## silicon (space group Fd-3m) with a substitutional zinc concentration of 1.5×10²¹ atoms/cm³ (3.12 at.%), periodic array of neutral dopants, at the undoped r2SCAN lattice, no spin-orbit coupling
r2SCAN results
remark: the same calculation in HSE06 missed its lab check; the band is ill-defined at some k-points; the mass is rough, as the band is strongly mixed
hole optical effective mass: 0.459 m_0
ħω_p: 3.05 eV

## 2H-MoTe2 (P63/mmc) with Sb on 2.08% of the Te sites (5.4×10²⁰ cm⁻³), bulk layered crystal, periodic array of neutral dopants, at the undoped r2SCAN+rVV10 lattice, no spin-orbit coupling
LAK on r2SCAN+rVV10 geometries results
remark: the same calculation in HSE06 missed its lab check; the mass is rough, as the band is strongly mixed; the sampled k-points may miss some valleys
hole optical effective mass: 1.10 m_0
ħω_p: 0.822 eV

## Si₃Ge in the P-4m2 structure with 2.08% substitution of Si by Be (7.5×10²⁰ cm⁻³), ordered alloy, periodic array of neutral dopants, site beside 2 Si and 2 Ge, at the undoped r2SCAN lattice, site symmetry mm2, no spin-orbit coupling
r2SCAN results
remark: the same calculation in HSE06 missed its lab check; another form is close in energy, and other methods may prefer it
hole optical effective mass: 0.390 m_0
ħω_p: 2.31 eV

## BAs (F-43m) at a substitutional C doping level of 5.7×10²⁰ cm⁻³ (As-site dopant fraction x = 1.56%), periodic array of neutral dopants, at the undoped r2SCAN lattice, no spin-orbit coupling
HSE06 on r2SCAN geometries results
remark: this method missed its lab check
hole optical effective mass: 0.336 m_0
ħω_p: 1.53 eV

## Cd-substituted AlSb (F-43m, Al-site dopant fraction 6.25%, dopant concentration 1.1×10²¹ cm⁻³), periodic array of neutral dopants, at the undoped r2SCAN+rVV10 lattice, no spin-orbit coupling
r2SCAN results
remark: the same calculation in HSE06 missed its lab check
hole optical effective mass: 0.452 m_0
ħω_p: 1.81 eV

## 2H-WSe2 (P63/mmc) with Sb on 2.08% of the Se sites (6.7×10²⁰ cm⁻³), bulk layered crystal, periodic array of neutral dopants, at the undoped r2SCAN+rVV10 lattice, no spin-orbit coupling
TASK on r2SCAN+rVV10 geometries results
remark: the same calculation in HSE06 missed its lab check; the sampled k-points may miss some valleys
hole optical effective mass: 0.907 m_0
ħω_p: 1.01 eV

## Si3Ge (P-4m2) with B on 0.521% of the Si sites (1.9×10²⁰ cm⁻³), ordered alloy, periodic array of neutral dopants, site beside 4 Si, at the undoped r2SCAN lattice, site symmetry -42m, no spin-orbit coupling
LAK on r2SCAN geometries results
remark: the same calculation in HSE06 missed its lab check; another form is close in energy, and other methods may prefer it
hole optical effective mass: 0.329 m_0
ħω_p: 0.889 eV

## SiGe (F-43m) at a substitutional Be doping level of 7.3×10²⁰ cm⁻³ (Ge-site dopant fraction x = 3.12%), ordered alloy, periodic array of neutral dopants, at the undoped r2SCAN lattice, no spin-orbit coupling
r2SCAN results
remark: the same calculation in HSE06 missed its lab check
hole optical effective mass: 0.351 m_0
ħω_p: 2.40 eV